Computed values

DFT-PBEsol run on LiTiPtIn (space group F4̄3m) finished: compression modulus = 136 GPa
DFT-HSE06 run on Ba₂Au₂Sn (space group Immm) finished: compression modulus = 42 GPa
DFT-PBEsol run on Cu₂GaBTe₂Se₂ (space group C2) finished: compression modulus = 72 GPa
PET-OMat-S (machine-learned potential) run on LaAgCu₄ (space group F4̄3m) finished: compression modulus = 88 GPa
MACE-MPA-0 (machine-learned potential) run on HfZr₂Ru₃Fe₃Si₃ (space group Imm2) finished: compression modulus = 200 GPa
DFT-PBEsol run on Mo5Al (space group Cmmm) finished: compression modulus = 244 GPa
DFT-r2SCAN run on In2GaP2Sb (space group P3m1) finished: compression modulus = 59 GPa
DFT-PBEsol run on ordered AlZr₀.₅Ti₀.₅ (space group P4mm) finished: compression modulus = 106 GPa
DFT-PBEsol run on Cs2Au2HfSe3S (space group P1) finished: compression modulus = 29 GPa
DFT-PBEsol run on SrMg2S3 (space group P-3m1) finished: compression modulus = 68 GPa
DFT-PBEsol run on SrIrCoB2 (space group I-4m2) finished: compression modulus = 105 GPa
MACE-MPA-0 (machine-learned potential) run on B₃AlP₂Sb₂ (space group P3m1) (remark: doubtful: it relaxed to a cell whose proportions differ from the given one's by over 8%) finished: compression modulus = 100 GPa
rVV10 run on ZrNb₃S₈ (space group P3̄m1) finished: compression modulus = 46 GPa
SevenNet-l3i5 (machine-learned potential) run on NaMgZnBO3Br2 (space group R3) finished: compression modulus = 29 GPa
DFT-r2SCAN run on Mn₂Pt₃Cu (space group P4/mmm) finished: compression modulus = 184 GPa
MACE-MPA-0 (machine-learned potential) run on MgPd₅As (space group P4/mmm) finished: compression modulus = 124 GPa
HSE06+D3(BJ) run on ordered W₀.₅Mo₀.₅S₁.₇₅Se₀.₂₅ (space group P3m1) finished: compression modulus = 76 GPa
DFT (LDA) run on Mg3BN3 (space group P4/mmm) finished: compression modulus = 128 GPa
PET-OMat-S (machine-learned potential) run on TaNb3C2N2 (space group P-6m2) finished: compression modulus = 300 GPa
DFT-HSE06 run on HfPtGa (space group P6̄m2) finished: compression modulus = 161 GPa
optB88-vdW run on K₂AuCl₄ (space group P4/mmm) finished: compression modulus = 17 GPa
DFT-PBEsol run on K4CdP2 (space group R-3m) finished: compression modulus = 18 GPa
PET-OMAD-S (machine-learned potential) run on SrGa₂P₂ (space group P6₃/mmc) finished: compression modulus = 59 GPa
DFT-PBEsol run on CaMg₆La (space group P6̄m2) finished: compression modulus = 33 GPa